Simulation summary

We ran ωB97M-V/SMD//B3LYP-D4 with 12 explicit outer waters and a learned potential's vibrations on the aqueous conversion of [Ce(C2H3O2)2(H2O)6]²⁺ (bicapped square antiprismatic, singlet, ligand bound by 4 carboxyl O) to [Ce(C2H3O2)2(H2O)5]²⁺ (capped square antiprismatic, singlet, ligand bound by 4 carboxyl O) (balanced by liquid water; ligand, in any protonation state: acetate) (remark: not checked against measurements; unsure by about 10 kJ/mol) and found that its standard Gibbs energy change at 25 °C is 1.0 kJ/mol. When the aqueous conversion of [Sn(C3H3O4)(H2O)3]⁺ (distorted seesaw, singlet, ligand bound by 1 carboxyl O, protonated at carboxyl O) to [Sn(C3H3O4)(H2O)2]⁺ (seesaw, singlet, ligand bound by 2 carboxyl O, protonated at carboxyl O) (balanced by liquid water; ligand, in any protonation state: malonate) is calculated with PBE0-D3(BJ)/SMD//B3LYP-D4 with no outer waters (remark: not checked against measurements), the standard Gibbs energy change at 25 °C is 8.2 kJ/mol. We ran ωB97M-V/SMD//B3LYP-D4 with no outer waters on the aqueous conversion of [Cu(C3H4N2)2(OH)(H2O)2]⁺ (square pyramidal, doublet, ligand bound by 2 ring N, protonated at ring N ×2) to [Cu(C3H3N2)(C3H4N2)(H2O)3]⁺ (square pyramidal, doublet, ligand bound by 2 ring N, protonated at ring N) (balanced by liquid water; ligand, in any protonation state: pyrazole) (remark: not checked against measurements) and found that its standard Gibbs energy change at 25 °C is 9.1 kJ/mol.